formula	system	functional	remark	result
amorphous oxide of In and Ga in the atomic ratio 1:5	O atom (bonded to 3 Ga; 3.72 Å from the defect) at interstitial H (charge +1; as a hydroxyl; nearest metals Ga at 2.4 Å, Ga at 2.5 Å, In at 2.5 Å, Ga at 2.8 Å and Ga at 2.9 Å)	HSE06 on r²SCAN geometries	such values missed their lab check; a learned potential made the glass	¹⁷O quadrupole coupling constant (C_Q) 7.26 MHz
amorphous form of InGaZnO$_{4}$	O atom (bonded to 1 Ga and 3 Zn; 3.43 Å from the defect) at interstitial H (charge -1; as H on metal; nearest metals Zn at 1.7 Å, Zn at 1.8 Å, In at 2.2 Å, Zn at 2.5 Å and In at 3.2 Å)	LAK on r²SCAN geometries	such values missed their lab check; a learned potential made the glass; usually not the lowest form at this charge	¹⁷O quadrupole coupling constant (C_Q) -2.15 MHz
non-crystalline In–Ga–Zn oxide with [In]:[Ga]:[Zn] = 10:1:1	O atom (bonded to 4 In at 2.15 to 2.20 Å), pristine structure from quench run 4	LAK on r²SCAN geometries	such values missed their lab check; a learned potential made the glass	¹⁷O quadrupole coupling constant (C_Q) 1.41 MHz
non-crystalline In–Ga–Zn oxide with [In]:[Ga]:[Zn] = 3:1:2	O atom (bonded to 1 In, 1 Ga and 2 Zn; 2.68 Å from the defect) at an O vacancy holding two H (charge +2; as one H on metal and a hydroxyl; the missing O was bonded to 1 In, 1 Ga and 2 Zn; nearest metals Zn at 1.7 Å, Ga at 2.0 Å, Zn at 2.1 Å, In at 3.0 Å and Ga at 3.4 Å)	HSE06 on r²SCAN geometries	such values missed their lab check; a learned potential made the glass; includes a lasting rearrangement of the glass	¹⁷O quadrupole coupling constant (C_Q) 2.77 MHz
non-crystalline In–Ga–Zn oxide with [In]:[Ga]:[Zn] = 1:3:2	O atom (bonded to 1 Ga and 3 Zn; 2.77 Å from the defect) at an O vacancy holding two H (charge 0; as two H on metals; the missing O was bonded to 1 In, 1 Ga and 2 Zn; nearest metals Zn at 1.7 Å, Ga at 1.9 Å, Zn at 2.3 Å, In at 2.4 Å and Zn at 3.5 Å)	r2SCAN	such values missed their lab check; a learned potential made the glass	¹⁷O quadrupole coupling constant (C_Q) 2.80 MHz; quadrupolar asymmetry parameter η$_{Q}$ 0.67
amorphous In-Ga-Zn oxide (In:Ga:Zn = 4:2:3)	O atom (bonded to 2 In, 1 Ga and 1 Zn; 3.23 Å from the defect) at interstitial H (charge +1; as a hydroxyl; nearest metals Zn at 2.3 Å, In at 2.6 Å, In at 2.6 Å, Zn at 2.6 Å and In at 3.0 Å)	r2SCAN	such values missed their lab check; a learned potential made the glass; the structure isn't a minimum in HSE06; includes a lasting rearrangement of the glass	¹⁷O quadrupole coupling constant (C_Q) -3.70 MHz; quadrupolar asymmetry parameter η$_{Q}$ 0.48
non-crystalline In–Ga–Zn oxide with [In]:[Ga]:[Zn] = 1:2:1	O atom (bonded to 1 In and 2 Ga; 3.41 Å from the defect) at interstitial H (charge +1; as a hydroxyl; nearest metals Ga at 2.4 Å, In at 2.6 Å, In at 2.7 Å, In at 2.9 Å and In at 3.0 Å)	r2SCAN	such values missed their lab check; a learned potential made the glass; the sign means little, as η is near 1	¹⁷O quadrupole coupling constant (C_Q) 3.05 MHz; quadrupolar asymmetry parameter η$_{Q}$ 0.93
amorphous In-Ga-Zn oxide (In:Ga:Zn = 1:1:4)	O atom (bonded to 1 In and 3 Zn; 3.32 Å from the defect) at interstitial H (charge -1; as a hydroxyl; nearest metals Zn at 2.3 Å, In at 2.6 Å, Ga at 2.7 Å, In at 2.8 Å and Ga at 2.8 Å)	LAK on r²SCAN geometries	such values missed their lab check; a learned potential made the glass; it may ionize in a larger cell; metals trap two of the electrons, and in HSE06 such forms are almost never as stable as charge +1	¹⁷O quadrupole coupling constant (C_Q) -2.61 MHz
amorphous oxide of In and Zn in the atomic ratio 1:3	O atom (bonded to 1 In and 3 Zn; 3.71 Å from the defect) at interstitial H (charge +1; as a hydroxyl; nearest metals Zn at 2.3 Å, In at 2.7 Å, Zn at 2.7 Å, Zn at 2.8 Å and In at 2.8 Å)	HSE06 on r²SCAN geometries	such values missed their lab check; a learned potential made the glass	¹⁷O quadrupole coupling constant (C_Q) 2.46 MHz
amorphous In-Ga-Zn oxide (In:Ga:Zn = 2:1:2)	O atom (bonded to 2 In and 1 Zn; to 1 In and 3 Zn without the defect; 3.82 Å from the defect) at interstitial H (charge -1; as a hydroxyl; nearest metals Zn at 2.4 Å, In at 2.5 Å, Zn at 2.7 Å, Zn at 2.7 Å and In at 2.9 Å)	r2SCAN	such values missed their lab check; a learned potential made the glass; metals trap two of the electrons, and in HSE06 such forms are almost never as stable as charge +1; includes a lasting rearrangement of the glass	¹⁷O quadrupole coupling constant (C_Q) 4.85 MHz; quadrupolar asymmetry parameter η$_{Q}$ 0.34
non-crystalline In–Ga–Zn oxide with [In]:[Ga]:[Zn] = 2:1:3	O atom (bonded to 2 Ga and 1 Zn at 1.82 to 2.02 Å), pristine structure from quench run 1	HSE06 on r²SCAN geometries	such values missed their lab check; a learned potential made the glass	¹⁷O quadrupole coupling constant (C_Q) 4.96 MHz
amorphous In-Ga-Zn oxide (In:Ga:Zn = 1:3:6)	O atom (bonded to 1 Ga and 2 Zn at 1.79 to 2.00 Å), defect-free, quenched sample 2	r²SCAN with semicore states	such values missed their lab check; a learned potential made the glass	¹⁷O quadrupole coupling constant (C_Q) 4.95 MHz